DFT results

Formula & Symmetry & Theory & f-electron excitation energy to the unoccupied bands in the Hubbard-I approximation [eV] \\
\hline
Sm$_{4}$BaSi$_{3}$O$_{12}$Se & #173 & DFT-PBEsol & 7.3 \\
GdAu2 & I4/mmm & DFT-PBEsol & 8.0 \\
Ti$_{6}$Bi$_{7}$PrO$_{24}$ & #1 & DFT-PBEsol & 5.0 \\
perovskite-type Rh$_{3}$EuB & - & DFT-PBEsol & 5.7 \\